Sr₃S₂Se (space group #164) | MS-B86bl | formation energy per atom -2.15 eV per atom